With PBEsol, we obtain for monoclinic ordered In0.5Al0.5Se (C2/c) a formation energy of -0.64 eV per atom.
With r²SCAN, we obtain for Zr3Ta6B2C (C2/m) a formation energy of -0.31 eV per atom.
Calculations on Hf2Ru (P4/mmm) with HSE06 yield a formation energy of -0.61 eV per atom.
With HSE06, we obtain for tetragonal ZnCd2HgS4 (zinc cadmium mercury sulfide) (P-42m) a formation energy of -0.69 eV per atom.